DFT results

When a surface Ru atom (bonded to 3 H and 9 Ru, and to In of the adsorbate; 0.1 Å above the adsorbate-free surface's top heavy atom) beside intact adsorbed InCl3 on Ru(0001), with a full layer of H in fcc hollows (coverage 0.99 per nm²) is calculated with RPBE ΔSCF on r2SCAN+rVV10 geometries (remark: its lab check passed, but had no case like this), the Ru 3d5/2 binding energy (referenced to the Fermi level, calibrated to one measured line) is 279.77 eV and the Ru 3d5/2 core-level shift with respect to the substrate line is -0.23 eV.